Simulation summary

ωB97M-V//ωB97X-D3(BJ) predicts that gaseous MoCl3Br2 (name: dibromotrichloromolybdenum) has an E(anion, optimized) − E(anion, neutral geometry) of -0.55 eV.
DFT-r2SCAN predicts that Ga diffusion in bulk fcc Au (remark: this method missed its lab check) has a ΔE_sub of Ga relative to the most stable Ga state there of 0.00 eV and an energy difference between the substitutional Ga–vacancy pair on Au sites and the most stable state of Ga there of 0.33 eV.
DFT-HSE06 gives the complex formed by a vacant O site and an Al atom occupying a Ti lattice site in rutile titanium(IV) oxide (P42/mnm) (charge +2, spin 1/2, about C1 symmetry, nucleus: Al with 5 O at 1.77 to 1.92 Å, part of the defect, 1.92 Å from the atom with the most spin) (remark: the isotropic part lacks core polarization) a ²⁷Al isotropic hyperfine coupling constant of -21.2 MHz and an axial part b of the aluminum-27 hyperfine interaction (A∥ = A_iso + 2b) of 1.19 MHz.
ωB97M-V without VV10//ωB97X-D3(BJ) predicts that gaseous Ga(OH)3 (name: trihydroxogallium) (remark: not checked against measurements) has a static electronic polarizability (αxx + αyy + αzz)/3 of 5.82 Å^3.
r²SCAN-D4//ωB97X-D3(BJ) predicts that the gas-phase dissociative ionization e⁻ + n-C4H10 → nPr + CH3⁺ + 2 e⁻ (parent molecule: butane) has a 0 K thermochemical threshold energy of 13.53 eV.
rev-vdW-DF2 gives SiCH2CHCH2* → CH2CHCH2* + Si* on the Co/Si-terminated CoSi(100) surface (remark: not checked against measurements) a ΔrE for separately adsorbed species of 0.04 eV.
ωB97M-V/SMD//B3LYP-D4 gives the aqueous cleavage of the Ge-Ge bond of Ge(OGeH3)3-GeH3 (a cluster model of germanium under its native oxide) by water (associative mechanism, in pure water, 3 extra water molecules treated explicitly) (remark: this method missed its lab check; ωB97M-V's barriers for Ge and SiGe are far above those from measured etch rates) an activation free energy at 25 °C (largest rise from the reactants or any earlier minimum) of 155.4 kJ mol⁻¹ and a log10 k (Eyring, per bond, k in s⁻¹, 25 °C, pure water) of -14.4.
DD-PBE0 on HSE06 geometries gives a N-on-O antisite defect in sinoite (disilicon dinitride oxide) (charge +1, spin 1, about Cs symmetry, nucleus: Si with 4 N at 1.69 to 1.77 Å, 1.77 Å from the atom with the most spin, mean of 2 alike) (remark: HSE06, which gave the structure, may spread the hole too far) a ∫(ρ↑ − ρ↓) dV over the atom's Voronoi cell of -0.016 electrons.
optB88-vdW//rev-vdW-DF2 predicts that the reaction CH3NHCH* → CH3NHC* + H* on Si-terminated MnP-type RhSi(011) (axes b < a < c) (remark: not checked against measurements) has a ΔrE for separately adsorbed species of 0.53 eV.
LC-ωPBE-D3(BJ)/SMD//B3LYP-D4 with no outer waters and a literature proton hydration energy gives the aqueous equilibrium [Ni(C3H4N2)(H2O)5]²⁺ ⇌ [Ni(C3H4N2)(OH)(H2O)4]⁺ + H⁺ (ligand, in any protonation state: imidazole) (remark: the same calculation in ωB97M-V/SMD missed its lab check; the method's mean absolute error on like measurements is 4.1 log units) an acid ionization constant (pK_a) at 25 °C of 14.8.
r²SCAN+rVV10 on rescaled rev-vdW-DF2 geometries gives the Si-terminated TaSi2(10-12) slab with one B atom substituted for Si in its uppermost atomic plane (remark: the same calculation in rev-vdW-DF2 missed its lab check on pure metals) a substitution energy E_sub with BH3 gas minus 3/2 H2 as the B reservoir and solid Si as the Si reservoir of 0.28 eV and a segregation energy relative to the equivalent site 4.2 Å below the surface (negative if this site is favored) of -0.27 eV.
RPBE on r²SCAN+rVV10 geometries gives Li/1T-SnS2 monolayer with one upper-face S monovacancy (one Li atom, no substrate) (remark: the same calculation in r2SCAN+rVV10 missed its lab check) an E_bind at the most favourable binding site, free-atom reference, positive when bound of 2.93 eV, a saddle-point energy for passing through, measured from the free-atom limit of -1.17 eV, a ΔE at the most stable site, relative to an adatom on the defect-free sheet of -0.43 eV and a relative energy of the pass-through transition state (zero: adatom on pristine sheet) of 1.32 eV.
RPBE//r²SCAN+rVV10 predicts that the removal of one surface atom as SiH(g) on H/Si0.5Ge0.5(100)-(2×1) (one H per dimer atom) + 13.1 O(ads) per nm² (1.23 nm² slab cell) (remark: not checked against measurements; a rebuilt layer, which a real surface needn't reach; an upper bound; one random arrangement of the alloy) has a lowest removal energy found among the sites, with any ligands supplied by the surface of 4.84 eV.
r²SCAN-D4//ωB97X-D3(BJ) gives the gas-phase dissociation ZrCp(NMe2)3 → ZrCp(NMe2)2 + NMe2 (remark: not checked against measurements) a bond dissociation energy (BDE) at 0 K of 3.33 eV.
detailed balance with unit sticking on rev-vdW-DF2 gives Ir(MeCp)(cod) adsorbed on Ir(211) (cod: 1,5-cyclooctadiene) (remark: this method missed its lab check on binding energies) a log₁₀ of the desorption rate coefficient in s⁻¹ at 200 °C of -27.1, a log₁₀ of the desorption rate coefficient in s⁻¹ at 300 °C of -18.9 and a log₁₀ of the desorption rate coefficient in s⁻¹ at 400 °C of -13.2.
ωB97M-V/C-PCM//B3LYP-D4 predicts that the aqueous cleavage of the Si-O bond of Si(CH3)3-OSiH3 (a cluster model of a low-k organosilicate) by HO2⁻ (keeping its O-O bond) (3 further explicit waters, etchant at 1 mol/L, associative path) (remark: this method missed its lab check; the change with temperature is unreliable) has a common logarithm of the transition-state theory (TST) rate per bond per second in 1 molar etchant at 80 °C of 2.3.
PBE0-D3(BJ)//ωB97X-D3(BJ) predicts that gaseous IrI4⁺ (singlet, cation of: iridium tetraiodide) has a relative electronic energy of the triplet (singlet = 0) of 0.48 eV.
HSE06 ΔSCF gives an O atom (bonded to 1 Si at 1.62 Å and 2 Y at 2.24 to 2.64 Å; 1.0 Å into the amorphous Y2O3 from the interface) in a stack of a-Y2O3 on a-SiO2 (remark: atoms' shifts narrowly missed their lab check; one small model of the interface) an O 1s binding energy shift relative to the average inside the amorphous Y2O3 of 1.03 eV.
DFT-r2SCAN gives a Zn atom (bonded to 4 O; 3.65 Å from the defect) at interstitial H (charge -1; as H on metal; nearest metals In at 1.8 Å, Ga at 2.0 Å, Ga at 2.6 Å, Zn at 2.8 Å and In at 3.4 Å) in amorphous In-Ga-Zn oxide (In:Ga:Zn = 5:1:3) (remark: such values missed their lab check; a learned potential made the glass; usually not the lowest form at this charge) a zinc-67 quadrupolar coupling C_Q of 29.0 MHz and a quadrupolar asymmetry parameter ηQ of 0.85.
DFT-PBEsol gives an isolated Cu adatom on Ru(0001) with 25% Au in the top layer (remark: not checked against measurements; the added element's arrangement is assumed) a ΔE_hop, easy direction of 0.381 eV.
ωB97M-V//ωB97X-D3(BJ) predicts that dissociative electron attachment to gas-phase OsO4 yielding OsO3⁻ + O (remark: not checked against measurements; unsure, as CCSD(T) disagrees) has a 0 K thermochemical threshold energy of 1.55 eV.
r²SCAN+rVV10 predicts that K adatom on a free-standing h-BN monolayer with a 21.8° 5-7 grain boundary with N-N bonds (remark: not checked against measurements) has an energy barrier for penetration through the sheet from above, measured from the landing site of 7.20 eV, a penetration barrier from below, relative to the landing site of 7.20 eV and a penetration barrier through the sheet from the most stable site of 7.36 eV.
r²SCAN+rVV10 predicts that the band of the Si-Cl stretch of Cl bonded to Si (the lower in wavenumber of 2 such; 2 modes per cell) at the reacting site after the step SiH2Cl2(g) → SiH2Cl* + Cl* (at the two atoms of one dimer (bare Si and bare C)) on Si(001)-(2×1):H surface (termination intact outside the sites involved) (2.4 nm² per periodic cell) (remark: the product may have lower forms; less sure, as it couples to atoms that were held) has a relative contribution of the named vibration to the band of 63 %.
ωB97M(2)//PBE0-D3(BJ) predicts that the gas-phase reaction HfH(OMe)3 → HfH(OMe)2 + OMe (remark: not checked against measurements) has a bond dissociation enthalpy at 298 K of 521.5 kJ mol⁻¹.